First-principles data

amorphous mixed oxide of indium, gallium and zinc in the atomic proportions 3:2:1, O atom (bonded to 3 In and 1 Ga; 3.86 Å from the defect) at interstitial H (charge -1; as H on metal; nearest metals Zn at 1.8 Å, In at 1.9 Å, Ga at 2.9 Å, Zn at 3.1 Å and In at 3.1 Å)
functional: LAK on r²SCAN geometries
remark: such values missed their lab check; a learned potential made the glass; usually not the lowest form at this charge
nuclear quadrupole coupling constant C_Q of ¹⁷O: 2.69 MHz

cubic STO (Pm3̄m), carbon atom occupying an oxygen lattice site (C(O))
functional: DFT-HSE06
remark: the host's gap is unsure
E(2-/4+) - E_VBM: 2.73 eV
E_CBM - E(2-/4+): 0.61 eV

gas-phase dissociation i-C3F7I⁺ → i-C3F7⁺ + I, parent molecule: heptafluoro-2-iodopropane
functional: ωB97M-V//ωB97X-D3(BJ)
remark: not checked against measurements
dissociation energy at 0 K: 1.82 eV

amorphous In-Ga-Zn oxide (In:Ga:Zn = 4:1:1), O atom (neighbours Zn at 1.94 Å (which has 4 O), In at 2.09 Å (6 O), In at 2.11 Å (5 O); 2.63 Å from the defect) at interstitial H (charge -1; as H on metal; nearest metals In at 1.8 Å, In at 2.1 Å, Zn at 2.2 Å, Zn at 2.8 Å and Ga at 3.0 Å)
functional: HSE06 ΔSCF on r²SCAN geometries
remark: not checked against measurements; a learned potential made the glass; the structure isn't a minimum in HSE06; usually not the lowest form at this charge; without the cell's charged background, about 0.2 eV higher per unit of positive charge
core-electron binding energy shift ΔCEBE of O 1s from the O mean in the defect-free film: -0.80 eV